## Ru(0001)-(2×2) with 0.25 ML of O in hcp sites, surface Ru atom (bonded to 9 Ru, and to I and Ti of the adsorbate; 1.2 Å below the adsorbate-free surface's top heavy atom) beside reacted TiI4 (split into ITi (on O and Ru) and 3 × I (on Ru)), coverage 0.99 per nm²
PBEsol ΔSCF on r²SCAN+rVV10 geometries results
remark: its lab check passed, but had no case like this; other products may be lower
Ru 3d5/2 XPS peak position on a Fermi-referenced binding-energy scale calibrated with one measured line: 279.80 eV
Ru 3d5/2 BE shift from the substrate signal: -0.20 eV